Simulation summary

Task: estimate the DFT (r2SCAN) result for TbNiGe3 (terbium nickel germanide) (#65).
Answer: germanium 4p occupation number per atom 2.8 and Ge 4p-band center vs. EF (occupied states) -3.73 eV